GaAl5AsP5 in Pmm2, neutral antisite P on the Al sublattice (next to 4 P), 24-atom supercell by DFT-PBE → maximum site-projected spin moment 0.011 μ_B
NiHfO3 in R-3 by DFT (r2SCAN) → maximum site-projected spin moment 1.671 μ_B
Na2MgMn3O8 in R-3m by DFT-PBE → maximum site-projected spin moment 2.488 μ_B
WVS4 in P-6m2 by hybrid DFT (HSE06) → maximum site-projected spin moment 0.988 μ_B